{"formula": "ZrWTi2N4", "sg": "P-3m1", "case": "+6.75% shear strain between [1-100] and [11-20]", "xc": "SevenNet-l3i5 (machine-learned potential)", "energy relative to the unstrained cell [meV/atom]": 16.98, "shear stress [GPa]": 7.415}
{"formula": "InGaAlN3", "sg": "Cc, No. 9", "case": "ε_[010] = +1.6%, uniaxial", "xc": "PET-OMAD-S (machine-learned potential)", "energy relative to the unstrained cell [meV/atom]": 2.251, "uniaxial stress, positive in tension [GPa]": 3.658}